WC run on CdGeP2 chalcopyrite (remark: doubtful: it includes the strain energy of another functional's geometry) finished: E_form = -0.1 eV atom⁻¹ [measured: formation enthalpy -97.2 kJ/mol]
r2SCAN+D3(BJ) run on CuAu-type CuInS2, ε_biax = +1% in the (001) plane finished: energy difference ΔE with respect to the unstrained lattice = 0.865 meV per atom, avg. in-plane stress (+ = tension) = 0.765 GPa